GaAl3P3As (P3m1) by HSE06 -> elastic-constant Debye temperature T_D 476.7 K
BeCo2Si (P4/mmm) by r2SCAN -> elastic-constant Debye temperature T_D 705.5 K
GaAl2As3 (P3m1) by PBEsol -> elastic-constant Debye temperature T_D 355.5 K
Ag3InAl2Se6 (I212121) by MACE-MPA-0 (machine-learned potential) -> elastic-constant Debye temperature T_D 190.4 K
IrNi (I41/amd) by r2SCAN -> elastic-constant Debye temperature T_D 420.5 K
InSbS3Se (P1) by HSE06 -> elastic-constant Debye temperature T_D 152.8 K
Zr3Bi2Sn (Cmcm) by PBEsol -> elastic-constant Debye temperature T_D 247.2 K
BaSrSTe (R3m) by PBEsol -> elastic-constant Debye temperature T_D 227.9 K